Computed values

With PBEsol ΔSCF on r2SCAN geometries, we obtain for the (Ca_{Ga}–Zr_{Ga}) defect complex in monoclinic Ga2O3 (charge 0, on the Ga site with 6 O at 1.94 to 2.07 Å, atom: Ca with 6 O at 2.16 to 2.35 Å, part of the defect) (remark: such values missed their lab check, which had only other elements) a Ca 2p core-level binding energy shift relative to substitutional Ca on the Ga site in charge state -1 of 0.49 eV.